Ag16Cd7TcSi8Te8Se24 (Cm)
functional: r²SCAN+rVV10
modulus of rigidity (G): 13 GPa
elastic modulus: 36 GPa

barium calcium oxide Ba2CaO3 (P-3m1, trigonal)
functional: DFT-r2SCAN
modulus of rigidity (G): 42 GPa
elastic modulus: 108 GPa

As2MgO5 (P-1, triclinic)
functional: DFT-r2SCAN
modulus of rigidity (G): 18 GPa
elastic modulus: 48 GPa

ErCu4Ag intermetallic (F-43m, cubic)
functional: DFT-r2SCAN
modulus of rigidity (G): 44 GPa
elastic modulus: 119 GPa

SbSeTh (P4/nmm, tetragonal)
functional: DFT-r2SCAN
modulus of rigidity (G): 40 GPa
elastic modulus: 103 GPa

Mg38S6Se31Te (P-6, hexagonal)
functional: DFT-r2SCAN
modulus of rigidity (G): 38 GPa
elastic modulus: 96 GPa

Ba13Ta16O48 (P4/mmm)
functional: DFT-r2SCAN
modulus of rigidity (G): 113 GPa
elastic modulus: 286 GPa

BaCoAl4 intermetallic (Pmma, orthorhombic)
functional: DFT-r2SCAN
modulus of rigidity (G): 43 GPa
elastic modulus: 103 GPa

sodium copper aluminum telluride NaCuAl2Te4 (I-4, tetragonal)
functional: r²SCAN+rVV10
modulus of rigidity (G): 13 GPa
elastic modulus: 34 GPa

AlCd2LiP4Si (C2, monoclinic)
functional: DFT-r2SCAN
modulus of rigidity (G): 44 GPa
elastic modulus: 110 GPa

thallium zirconium telluride TlZr4Te5 (P-6m2, hexagonal)
functional: DFT-r2SCAN
modulus of rigidity (G): 38 GPa
elastic modulus: 95 GPa

Ti4Sb2S11 (P3)
functional: r²SCAN+rVV10
modulus of rigidity (G): 15 GPa
elastic modulus: 37 GPa

calcium yttrium germanide CaYGe2 (Cmcm, orthorhombic)
functional: DFT-r2SCAN
modulus of rigidity (G): 24 GPa
elastic modulus: 63 GPa

cerium thorium titanium oxide CeThTi6O16 (Cm, monoclinic)
functional: DFT-r2SCAN
modulus of rigidity (G): 57 GPa
elastic modulus: 149 GPa

zinc indium nitride Zn2In2N3 (P-3m1, trigonal)
functional: DFT-r2SCAN
modulus of rigidity (G): 35 GPa
elastic modulus: 96 GPa

NaDyTi2O6 (Pmn21)
functional: DFT-r2SCAN
modulus of rigidity (G): 87 GPa
elastic modulus: 223 GPa

samarium nickel aluminum oxide Sm3NiAlO7 (P63, hexagonal)
functional: DFT-r2SCAN
modulus of rigidity (G): 71 GPa
elastic modulus: 180 GPa

Y2ScPd3 (Cmcm)
functional: DFT-r2SCAN
modulus of rigidity (G): 29 GPa
elastic modulus: 79 GPa

Mg2N4SiSn (I-42m, tetragonal)
functional: DFT-r2SCAN
modulus of rigidity (G): 87 GPa
elastic modulus: 221 GPa

Ca5Ag2Sn4 intermetallic (Pbam, orthorhombic)
functional: DFT-r2SCAN
modulus of rigidity (G): 24 GPa
elastic modulus: 60 GPa

thorium zirconium nitride ThZrN2 (R-3m, rhombohedral)
functional: DFT-r2SCAN
modulus of rigidity (G): 126 GPa
elastic modulus: 317 GPa

Li2O5Te2 (P21, monoclinic)
functional: DFT-r2SCAN
modulus of rigidity (G): 27 GPa
elastic modulus: 63 GPa

MnP-type IrSi
functional: DFT-r2SCAN
modulus of rigidity (G): 95 GPa
elastic modulus: 250 GPa

BiLiSeTe (R3m, rhombohedral)
functional: r²SCAN+rVV10
modulus of rigidity (G): 18 GPa
elastic modulus: 45 GPa

Ir3Be2Si (P-3m1)
functional: DFT-r2SCAN
modulus of rigidity (G): 150 GPa
elastic modulus: 383 GPa

scandium titanium tantalum carbide Sc4TiTaC5 (C2, monoclinic)
functional: DFT-r2SCAN
modulus of rigidity (G): 123 GPa
elastic modulus: 293 GPa

RbIn2Te4 (C2/m)
functional: r²SCAN+rVV10
modulus of rigidity (G): 9 GPa
elastic modulus: 23 GPa

Pd5Pb3 intermetallic (P2/c, monoclinic)
functional: DFT-r2SCAN
modulus of rigidity (G): 24 GPa
elastic modulus: 67 GPa

barium fluoride BaF2 (P4/nmm, tetragonal)
functional: DFT-r2SCAN
modulus of rigidity (G): 23 GPa
elastic modulus: 62 GPa
experimental value: BaF2 (Fm-3m): Young's modulus 65.3 GPa (single crystal, in the (111) plane, from single-crystal elastic compliances); BaF2 (fluorite, Fm-3m): shear modulus 25.1 GPa

yttrium telluride Y4Te5 (I4/m, tetragonal)
functional: DFT-r2SCAN
modulus of rigidity (G): 31 GPa
elastic modulus: 76 GPa

2H-CuScO2 (P63/mmc)
functional: r²SCAN+U
modulus of rigidity (G): 47.4 GPa
elastic modulus: 128 GPa

BiNiO4 (I41md)
functional: DFT-r2SCAN
modulus of rigidity (G): 52 GPa
elastic modulus: 141 GPa